Simulation summary

## parallel bilayer of H-WTe2 on GaS midway between AbbA BcB and AbbA CaC stacking, stacking sequence read from the bottom up, capital letters denote anions, lattice-matched by strain
HSE06-D3(BJ) on r2SCAN+rVV10 geometries results
remark: not checked against measurements
electrostatic potential of the top vacuum region relative to the bottom one: -23.5 mV